Simulation summary

- HfSiO4 in I4_1/amd, Ni_Hf, charge -2, spin 1, about C2v symmetry, nucleus: O with 1 Si at 1.61 Å, 1 Ni at 2.07 Å and 1 Hf at 2.18 Å, 2.07 Å from the atom with the most spin, mean of 2 alike: DFT-HSE06 Np↑ − Np↓ in the atom's PAW sphere 0.022 electrons
- wurtzite AlN in P63mc, Ge on Al's site next to Sc on Al's site, charge 0, spin 1/2, about C1 symmetry, nucleus: N with 3 Al at 1.88 to 1.91 Å and 1 Ge at 1.93 Å, 1.93 Å from the atom with the most spin: DFT-HSE06 (remark: this charge is never the stable one) Np↑ − Np↓ in the atom's PAW sphere 0.044 electrons
- Si2N2O in Cmc2_1, Co_Si, charge -2, spin 3/2, about C1 symmetry, nucleus: N with 2 Si at 1.64 to 1.65 Å and 1 Co at 1.95 Å, 1.95 Å from the atom with the most spin: DFT-HSE06 Np↑ − Np↓ in the atom's PAW sphere 0.023 electrons
- monoclinic ZrO2 in P21/c, vanadium (V, which isn't a vacancy) on Zr's site, charge -2, spin 3/2, about C1 symmetry, nucleus: O with 2 Zr at 1.97 to 2.09 Å and 1 V at 2.05 Å, 2.05 Å from the atom with the most spin: DFT-HSE06 Np↑ − Np↓ in the atom's PAW sphere -0.005 electrons
- ordered Hf0.5Zr0.5O2 in Pc, N_O–Y_Zr center, polar orthorhombic phase, Hf and Zr in alternate (001) planes, charge +1, spin 1/2, on the O site with 2 Hf and 1 Zr at a mean 2.11 Å, about C1 symmetry, nucleus: O with 1 N at 1.36 Å, 1 Hf at 2.10 Å and 1 Zr at 2.26 Å, 1.36 Å from the atom with the most spin: DFT-HSE06 Np↑ − Np↓ in the atom's PAW sphere 0.178 electrons
- β-Si3N4 in P6_3/m, vanadium substituting for silicon, charge -2, spin 3/2, about Cs symmetry, nucleus: N with 2 Si at 1.66 Å and 1 V at 2.00 Å, 2.0 Å from the atom with the most spin: DFT-HSE06 Np↑ − Np↓ in the atom's PAW sphere -0.003 electrons
- MgO in Fm-3m, Li on Mg's site, charge +1, spin 1, about Cs symmetry, nucleus: O with 6 Mg at 2.08 to 2.14 Å, 2.96 Å from the atom with the most spin, mean of 2 alike: DFT-HSE06 (remark: HSE06, which gave the structure, may spread the hole too far) Np↑ − Np↓ in the atom's PAW sphere 0.030 electrons
- α-quartz SiO2 in P3_221, C_Si–Li_i center, charge 0, spin 1/2, about C1 symmetry, nucleus: O with 1 C at 1.35 Å and 1 Si at 1.64 Å, 1.35 Å from the atom with the most spin: DFT-HSE06 Np↑ − Np↓ in the atom's PAW sphere 0.067 electrons
- alpha-Al2O3, Ca_Al–Cl_O center, charge +2, spin 1, about C1 symmetry, nucleus: O with 3 Al at 1.85 to 1.93 Å, 1 Ca at 2.09 Å and 1 O at 2.11 Å, 2.11 Å from the atom with the most spin: DFT-HSE06 Np↑ − Np↓ in the atom's PAW sphere 0.309 electrons
- rutile SnO2, Ga_Sn–Nb_Sn center, charge +1, spin 1/2, about Cs symmetry, nucleus: O with 1 Ga at 2.17 Å and 2 Sn at 2.19 to 2.21 Å, with the most spin: DFT-HSE06 Np↑ − Np↓ in the atom's PAW sphere 0.719 electrons
- monoclinic HfO2, La_Hf–Ta_Hf center, charge +1, spin 1/2, about C1 symmetry, nucleus: O with 1 O at 2.09 Å and 4 Hf at 2.21 to 2.49 Å, 2.09 Å from the atom with the most spin: DFT-HSE06 Np↑ − Np↓ in the atom's PAW sphere 0.402 electrons
- tetragonal SrTiO3, Cd_Ti, charge -1, spin 1/2, about C1 symmetry, nucleus: O with 1 Ti at 1.81 Å, 1 Cd at 2.14 Å and 4 Sr at 2.58 to 3.04 Å, 5.01 Å from the atom with the most spin: DFT-HSE06 (remark: this charge is never the stable one; some of the distortion may be the host's own) Np↑ − Np↓ in the atom's PAW sphere 0.011 electrons